Simulation summary

According to HSE, the Be–vacancy pair in cubic diamond (carbon) (charge -3, spin 1/2, about Cs symmetry, nucleus: C with 3 C at 1.51 to 1.53 Å and 1 Be at 1.78 Å, 2.96 Å from the atom with the most spin, mean of 2 alike) has a smallest-magnitude principal value of the ¹³C hyperfine tensor of 34.4 MHz, an A(¹³C) principal value (second largest in magnitude) of 35.0 MHz, a largest-magnitude principal value of the ¹³C hyperfine tensor of 56.0 MHz and a core-polarization contribution to the ¹³C isotropic hyperfine coupling constant of -7.59 MHz. At the r²SCAN on HSE06 geometries level, interstitial Mn in diamond-cubic Ge [Fd-3m] (at the measured lattice, charge +1, spin 2, about C3v symmetry, nucleus: Mn with 10 Ge at 2.46 to 2.89 Å, part of the defect and with the most spin) (remark: not checked against measurements) shows a nuclear quadrupole coupling constant of ⁵⁵Mn of -42.9 MHz. According to HSE, a defect pair of a C dopant on an Al site and a La dopant on an Al site in alpha-aluminum(III) oxide (lowest-energy configuration for each charge state) (remark: not checked against measurements) has a relaxation volume in charge state 0 of 19.9 Å³. According to PBEsol on HSE06 geometries, a defect pair of a Ga dopant on a Si site and a Ge dopant on a Si site in alpha-quartz silicon(IV) oxide [#154] (charge +1, spin 1, about C1 symmetry, nucleus: O with 2 Si at 1.59 to 1.64 Å, 4.09 Å from the atom with the most spin) (remark: not a gapped ground state in this method) has a ¹⁷O A_iso of -2.78 MHz, an A_dip(¹⁷O) (A∥ = A_iso + 2A_dip) of -7.74 MHz, a ¹⁷O quadrupole coupling constant of -4.14 MHz and an integrated spin magnetization in the atom's Voronoi volume of 0.095 electrons. According to rev-vdW-DF2 on r²SCAN+rVV10 geometries, one Li atom on defective free-standing monolayer 1H-MoS₂ (a single V_S in the upper face) under 6% biaxial tension (remark: not checked against measurements) has an Eb(top→bottom) through the sheet, referenced to the landing site of 2.21 eV and an Eb(bottom→top) through the sheet, referenced to the landing site of 2.31 eV. According to r²SCAN with HSE06 band edges, a Sr dopant on an Al site in luzonite-type Ga₀.₇₅Al₀.₂₅As (alloy with an ordered atomic arrangement) (remark: a lower state may be missing; a further charge may be stable; this method missed its lab check) has a highest stable charge state of 0.00 e and a q_min (lowest stable charge state) of -1 e. According to ωB97M-V//ωB97X-D3(BJ), the gas-phase dissociation GeH(NMe2)2⁺ → GeH(NMe2) + NMe2⁺ (rearranged) (remark: not checked against measurements) has an E_diss at 0 K of 1.11 eV. According to binary-encounter-Bethe (BEB) theory on G0W0 levels//ωB97X-D3(BJ), gaseous BF2(OH2) (name: aquadifluoroboron) (remark: this method missed its lab check) has a maximum total electron ionization cross section σ_max of 6.65 Å².